Calculated properties

Q: What does GGA-PBEsol give for the (010) surface of Nb₃CN₂ (P2₁) (15.6 Å thick layer)?
A: The electron work function is 3.51 eV.

Q: What does vdW-DF3-opt2 give for A15 Nb₃Ir?
A: The N(E) within ~0.4 eV of EF is 0.800 states/eV per atom.

Task: estimate the GGA-PBEsol result for AlBi₂Se₄ (Pbam).
Answer: formation energy per atom -0.43 eV per atom

Q: What does PBEsol+U give for the (010) surface of Cr₂O₃ (Immm) (7.7 Å thick layer) (remark: not the ground state)?
A: The total magnetic moment per atom is 1.20 μB/atom.